{"compound": "GaLiTe2", "space_group": "R3m, no. 160", "system": "neutral point defect Vac_Te (next to 1 Ga and 3 Li), 28-atom cell, chemical potentials of the pure elements", "method": "MACE-MPA-0 (machine-learned potential)", "defect formation energy [eV]": 0.9}
{"compound": "NbO6Sr2Ti", "space_group": "P4/mmm, no. 123", "system": "neutral point defect Vac_O (next to 2 Ti), 30-atom cell, chemical potentials of the pure elements", "method": "DFT (LDA)", "defect formation energy [eV]": 6.5}
{"compound": "AlGa2N3", "space_group": "Cmc21, no. 36", "system": "neutral point defect Ga_Al, 24-atom cell, chemical potentials of the pure elements", "method": "DFT-PBEsol", "defect formation energy [eV]": 1.8}
{"compound": "C3Ga4", "space_group": "R-3m, no. 166", "system": "neutral point defect C_i, supercell of 28 atoms, under gallium-rich conditions", "method": "RPBE", "remark": "doubtful: it includes the strain energy of another functional's geometry", "defect formation energy [eV]": 2.8}
{"compound": "Al6Pt6W", "space_group": "Cm, no. 8", "system": "neutral point defect Vac_Al (site 2 of 4), 26-atom cell, chemical potentials of the pure elements", "method": "DFT-PBEsol", "defect formation energy [eV]": 2.7}
{"compound": "Re2AlB2", "space_group": "Cmmm", "system": "neutral C interstitial, 25-atom cell, from the pure elements", "method": "SCAN", "remark": "doubtful: it includes the strain energy of another functional's geometry", "defect formation energy [eV]": 3.4}
{"compound": "Al2CaSi2", "space_group": "P-3m1, no. 164", "system": "neutral point defect Al_Ca, (0001) biaxial strain ε = +1%, 30-atom cell, relative to the pure elements", "method": "DFT (LDA)", "remark": "doubtful: it includes the strain energy of another functional's geometry", "defect formation energy [eV]": 3.1}
{"compound": "GeTiY", "space_group": "P4/nmm, no. 129", "system": "neutral point defect Y_i, 24-atom cell, chemical potentials of the pure elements", "method": "DFT-PBEsol", "defect formation energy [eV]": 3.6}
{"compound": "Ba2O6TiZr", "space_group": "Fm-3m, no. 225", "system": "neutral point defect Vac_Ba, 40-atom cell, chemical potentials of the pure elements", "method": "DFT-PBEsol", "remark": "doubtful: it includes the strain energy of another functional's geometry", "defect formation energy [eV]": 8.9}
{"compound": "O6V2Zn", "space_group": "C2, no. 5", "system": "neutral point defect Va_Zn, 36-atom cell, chemical potentials of the pure elements", "method": "AM05", "remark": "doubtful: it includes the strain energy of another functional's geometry", "defect formation energy [eV]": 6.2}
{"compound": "CNNbTa", "space_group": "Pmm2, no. 25", "system": "neutral point defect H_i, 32-atom cell, chemical potentials of the pure elements", "method": "DFT-PBEsol", "defect formation energy [eV]": -0.1}
{"compound": "MoTaTe4", "space_group": "P-6m2, no. 187", "system": "neutral point defect Vac_Te (next to 3 Ta), 24-atom cell, chemical potentials of the pure elements", "method": "MACE-MPA-0 (machine-learned potential)", "remark": "doubtful: it includes the strain energy of another functional's geometry", "defect formation energy [eV]": 2.3}